4H-SiC in P63mc, Mo on Si's site, in its lowest form at each charge
functional: HSE06
remark: not checked against measurements
change in formation energy at a hydrostatic volume change of -1.5% (charge 0): 162 meV
change in formation energy at a hydrostatic volume change of +1.5% (charge 0): -157 meV
change in formation energy at -2% biaxial strain in the (001) plane (charge 0): 454 meV
change in formation energy at +2% biaxial strain in the (001) plane (charge 0): -457 meV
change in formation energy at -1% strain under uniaxial stress along [100] in the most favourable orientation (charge 0): 88 meV
change in formation energy at +1% strain under uniaxial stress along [100] in the most favourable orientation (charge 0): -93 meV

unsupported (111) nanosheet comprising 5 cationic layers of orthorhombic Pca21-ZrO$_{2}$, polar axis c, 1×2 cell, with 3 × (OH⁻ added on the positive face and H⁺ added on the negative face) per 92 Å² cell
functional: r2SCAN+rVV10
remark: not checked against measurements; sensitive to the arrangement of H
vacuum level at the polarization's positive face minus that at its negative face: 0.66 eV
change in ionisation energy from the bare film (from the bulk band edge, mean of both faces): -1.21 eV